Within PBE, PtPdNi (Imm2) is found to have a density of 14.10 g/cm³, a formation energy with respect to competing phases of 45 meV per atom, an atomization energy per atom of 4.69 eV/atom and an electronic density of states at the Fermi level N(E_F) of 1.60 per eV per atom.

GaO(OH) (Cm) was studied in r2SCAN, where its density equals 5.31 g/cm³, its formation energy with respect to competing phases equals 18 meV per atom and its atomization energy per atom equals 4.42 eV/atom. When GaO(OH) (orthorhombic, Pnma) is measured, the density is 5.2 g/cm³.

Within r2SCAN+U, Co4Li3O7 (Cm) is found to have a density of 5.30 g/cm³ and a formation energy with respect to competing phases of 47 meV per atom.

VLiRb2O4 (I-4) was studied in r2SCAN, where its density equals 3.73 g/cm³ and its atomization energy per atom equals 4.80 eV/atom.

strontium metaborate (C2/c) was studied in PBE, where its density equals 3.22 g/cm³, its formation energy with respect to competing phases equals -24 meV per atom and its atomization energy per atom equals 6.51 eV/atom.

Within r2SCAN, Ni2Be3 (I4/mmm) is found to have a density of 5.62 g/cm³, a formation energy with respect to competing phases of 10 meV per atom, an atomization energy per atom of 4.53 eV/atom and an electronic density of states at the Fermi level N(E_F) of 0.39 per eV per atom.

Within r2SCAN+U, CeFeO3 (Pnma) is found to have a density of 6.77 g/cm³ and a formation energy with respect to competing phases of 51 meV per atom. As measured, it has a density of 6.827 g/cm³ (perovskite, from unit-cell volume).

TiMgSrO4 (Pnma) was studied in r2SCAN, where its density equals 4.35 g/cm³, its formation energy with respect to competing phases equals 192 meV per atom and its atomization energy per atom equals 5.92 eV/atom.

Within r2SCAN, CuTmS2 (Pnma) is found to have a density of 6.16 g/cm³ and a formation energy with respect to competing phases of -15 meV per atom.

Mo2VC2 (Pbcn) was studied in r2SCAN, where its density equals 8.00 g/cm³, its formation energy with respect to competing phases equals 33 meV per atom, its atomization energy per atom equals 6.53 eV/atom and its electronic density of states at the Fermi level N(E_F) equals 0.52 per eV per atom.

Within PBE, corundum-type indium(III) oxide (R-3c) is found to have a density of 6.96 g/cm³, a formation energy with respect to competing phases of 29 meV per atom and an atomization energy per atom of 4.33 eV/atom. In the lab, it shows a density of 7.31 g/cm³ (rhombohedral). In the lab, In2O3 (Ia-3) shows a cohesive energy of 4.46 eV per atom (heats of formation).

Within PBE, BaRh2P2 (I4/mmm) is found to have a density of 6.72 g/cm³, a formation energy with respect to competing phases of -99 meV per atom, an atomization energy per atom of 5.05 eV/atom and an electronic density of states at the Fermi level N(E_F) of 0.69 per eV per atom.